DFT results

Within r2SCAN, rhombohedral thallium palladium selenide Tl2Pd5Se6 (R-3m, #166) is found to have a density of 8.07 g/cc, an E_coh of 3.48 eV/atom and a D(EF) of 0.198 per eV per atom.
Within r2SCAN+rVV10, trigonal cesium niobium selenide CsNb6Se8 (P-3, #147) is found to have a density of 6.95 g/cc, a decomposition energy (negative if stable) of -3 meV per atom, an E_coh of 5.31 eV/atom and a D(EF) of 0.15 per eV per atom.